We ran r²SCAN on CaYAg2Ga4 (space group Amm2) and found that its imaginary part of the interband dielectric function at 0.5 eV is 54, its imaginary part of the interband dielectric function at 0.75 eV is 54, its imaginary part of the interband dielectric function at 1 eV is 33, its imaginary part of the interband dielectric function at 1.25 eV is 31, its imaginary part of the interband dielectric function at 1.5 eV is 29 and its imaginary part of the interband dielectric function at 2 eV is 20.
When intermetallic MnBe12 (space group I4/mmm) is calculated with r²SCAN, the imaginary part of the interband dielectric function at 0.5 eV is 31, the imaginary part of the interband dielectric function at 0.75 eV is 27, the imaginary part of the interband dielectric function at 1 eV is 29, the imaginary part of the interband dielectric function at 1.25 eV is 28, the imaginary part of the interband dielectric function at 1.5 eV is 22 and the imaginary part of the interband dielectric function at 2 eV is 17.
We ran r²SCAN on Ta2NiB3 (space group Fmmm) and found that its imaginary part of the interband dielectric function at 3 eV is 16 and its imaginary part of the interband dielectric function at 5 eV is 12.
When lanthanum yttrium arsenide (La4YAs5) (space group I4/m) is calculated with r²SCAN+rVV10, the imaginary part of the interband dielectric function at 3 eV is 8.8 and the imaginary part of the interband dielectric function at 5 eV is 7.9.
We ran r²SCAN on intermetallic Ta3V2W4 (space group P-3m1) and found that its imaginary part of the interband dielectric function at 3 eV is 19 and its imaginary part of the interband dielectric function at 5 eV is 24.
When intermetallic SrAuZn (space group P-6m2) is calculated with r²SCAN, the imaginary part of the interband dielectric function at 3 eV is 4.0 and the imaginary part of the interband dielectric function at 5 eV is 4.3.
We ran r²SCAN on intermetallic W2Mo (space group I4/mmm) and found that its imaginary part of the interband dielectric function at 0.5 eV is 20, its imaginary part of the interband dielectric function at 0.75 eV is 25, its imaginary part of the interband dielectric function at 1 eV is 21, its imaginary part of the interband dielectric function at 1.25 eV is 17, its imaginary part of the interband dielectric function at 1.5 eV is 19 and its imaginary part of the interband dielectric function at 2 eV is 28.
When hafnium zirconium ruthenium boride (Hf2ZrRu5B2) (space group P4/mbm) is calculated with r²SCAN, the imaginary part of the interband dielectric function at 0.5 eV is 55, the imaginary part of the interband dielectric function at 0.75 eV is 36, the imaginary part of the interband dielectric function at 1 eV is 21, the imaginary part of the interband dielectric function at 1.25 eV is 15, the imaginary part of the interband dielectric function at 1.5 eV is 14 and the imaginary part of the interband dielectric function at 2 eV is 20.
When copper gallium phosphide (Cu5GaP) (space group P4/mmm) is calculated with r²SCAN, the imaginary part of the interband dielectric function at 0.5 eV is 46, the imaginary part of the interband dielectric function at 0.75 eV is 41, the imaginary part of the interband dielectric function at 1 eV is 27, the imaginary part of the interband dielectric function at 1.25 eV is 18, the imaginary part of the interband dielectric function at 1.5 eV is 12 and the imaginary part of the interband dielectric function at 2 eV is 9.5.
When Eu3S4 (space group I-43d) is calculated with r²SCAN, the imaginary part of the interband dielectric function at 3 eV is 1.6 and the imaginary part of the interband dielectric function at 5 eV is 7.5.
We ran r²SCAN on LaAu3Si2 (space group C2/m) and found that its imaginary part of the interband dielectric function at 0.5 eV is 66, its imaginary part of the interband dielectric function at 0.75 eV is 39, its imaginary part of the interband dielectric function at 1 eV is 31, its imaginary part of the interband dielectric function at 1.25 eV is 27, its imaginary part of the interband dielectric function at 1.5 eV is 24 and its imaginary part of the interband dielectric function at 2 eV is 19.
When nickel tin antimonide (Ni6SnSb) (space group Pmm2) is calculated with r²SCAN, the imaginary part of the interband dielectric function at 3 eV is 7.4 and the imaginary part of the interband dielectric function at 5 eV is 8.6.
We ran r²SCAN on intermetallic TiCuZn2 (space group P4/mmm) and found that its imaginary part of the interband dielectric function at 0.5 eV is 63, its imaginary part of the interband dielectric function at 0.75 eV is 40, its imaginary part of the interband dielectric function at 1 eV is 20, its imaginary part of the interband dielectric function at 1.25 eV is 14, its imaginary part of the interband dielectric function at 1.5 eV is 15 and its imaginary part of the interband dielectric function at 2 eV is 14.
When Ca2LaAu2 (space group P4/mbm) is calculated with r²SCAN, the imaginary part of the interband dielectric function at 0.5 eV is 64, the imaginary part of the interband dielectric function at 0.75 eV is 45, the imaginary part of the interband dielectric function at 1 eV is 38, the imaginary part of the interband dielectric function at 1.25 eV is 28, the imaginary part of the interband dielectric function at 1.5 eV is 18 and the imaginary part of the interband dielectric function at 2 eV is 13.
We ran r²SCAN on ordered YSe0.5S0.5 (space group R-3m) and found that its imaginary part of the interband dielectric function at 3 eV is 2.1 and its imaginary part of the interband dielectric function at 5 eV is 5.6.
When holmium tungsten carbide (HoWC2) (space group Pnma) is calculated with r²SCAN, the imaginary part of the interband dielectric function at 3 eV is 14 and the imaginary part of the interband dielectric function at 5 eV is 8.7.